Simulation summary

| compound | symmetry | functional | result |
|---|---|---|---|
| Fe$_2$O(BO$_3$) warwickite | P2$_1$/c, monoclinic | r²SCAN+U | highest magnetic moment on any atom 3.95 Bohr magnetons; μ$_{0M}$ 0.00 T; lowest energy among non-FM spin configurations, referenced to FM -45 meV per magnetic atom |
| orthorhombic SrEuZr$_2$O$_6$ | Imm2, orthorhombic | r²SCAN+U, with Eu²⁺ and U = 5 eV | bottom of the unoccupied 4f states (r2SCAN+U) 13.1 eV; r2SCAN+U energy of the highest occupied 4f state 2.1 eV |
| trigonal MnTi$_2$I$_6$ | P$\bar{3}$m1, trigonal | r²SCAN+U+rVV10 | calculated smallest direct gap 1.98 eV |
| AsCl9 | P-1 | r²SCAN+D4 | atomic volume 29 A^3/atom |